Compound	System	Theory	Remark	XPS binding-energy shift of O 1s from the same atom's defect-free value [eV]
a-Al2O3-coated a-In3GaZn2O8	O atom (bonded to 3 Al at 1.77 to 1.87 Å; 2.5 Å from the defect's centre; 2.7 Å into the amorphous Al2O3 from the interface) at an O vacancy (charge 0; 3.3 Å into the amorphous Al2O3 from the interface) in a stack	HSE06 ΔSCF	atoms' shifts narrowly missed their lab check; one small model of the interface	-0.13